r²SCAN predicts that LaPdSbH (space group P3m1) has a DOS at EF with SOC of 0.21 per eV per atom. r²SCAN predicts that Li4Hg4In3 (space group P2/m) has a DOS at EF with SOC of 0.32 per eV per atom. r²SCAN+rVV10 gives K2PdPo2 (space group Immm) a DOS at EF with SOC of 0.21 per eV per atom. r²SCAN predicts that monoclinic Y3Au3Ga8 (space group C2/m) has a DOS at EF with SOC of 0.36 per eV per atom. r²SCAN gives Sc2Ir3Ga5 (space group Cmc21) a DOS at EF with SOC of 0.45 per eV per atom. r²SCAN gives tetragonal Y2Pt3CuGe4 (space group P-4m2) a DOS at EF with SOC of 0.43 per eV per atom. r²SCAN predicts that tetragonal Sr2Ag2Sn (space group P4/mbm) has a DOS at EF with SOC of 0.41 per eV per atom. r²SCAN predicts that PtAsTe (space group P213) has a DOS at EF with SOC of 0.51 per eV per atom. r²SCAN gives orthorhombic La8CoNiIr2 (space group Cmmm) a DOS at EF with SOC of 0.76 per eV per atom and a cohesive energy including spin-orbit coupling of 4.75 eV/atom. r²SCAN predicts that LaAu5Zn (space group I-4m2) has a DOS at EF with SOC of 0.37 per eV per atom. r²SCAN gives orthorhombic Zr4IrZn3 (space group Pmmm) a DOS at EF with SOC of 0.55 per eV per atom and a cohesive energy including spin-orbit coupling of 4.61 eV/atom. r²SCAN+rVV10 gives Cs2PbAs2S6 (space group P-3m1) a DOS at EF with SOC of 0.03 per eV per atom. r²SCAN predicts that rhombohedral Ho6BiO12 (space group R-3) (remark: 4f levels left out) has a DOS at EF with SOC of 0.42 per eV per atom. r²SCAN gives rhombohedral La2IrAl3 (space group R-3m) a DOS at EF with SOC of 0.38 per eV per atom and a cohesive energy including spin-orbit coupling of 4.81 eV/atom. r²SCAN gives monoclinic LaPt2Ge2 (space group P21/m) a DOS at EF with SOC of 0.46 per eV per atom. r²SCAN gives trigonal Hf3GeCN (space group P-3m1) a DOS at EF with SOC of 0.27 per eV per atom.